| crystal | space group | functional | spin splitting between the valence band edges [eV] | energy separation between the spin-up and spin-down conduction band minima [eV] |
|---|---|---|---|---|
| CrOBr | Pmmn | r²SCAN+U+rVV10 | 0.96 | 1.17 |
| SrLaMnFeO6 | Cm | r²SCAN+U | 0.44 | 0.17 |